compound, case, theory, remark, "q(EF = E_VBM), 4H-SiC [e]", q at EF = E_CBM (4H-SiC) [e]
V_O centre in the near-interface region of the SiO2/4H-SiC(11-20) system, "2.0 Å into the amorphous SiO2 from interface 1, at a site bonded to 2 Si", DFT-r2SCAN, one site in one model; shallow levels aren't counted; the carrier is trapped on other atoms nearby, 0.00, -1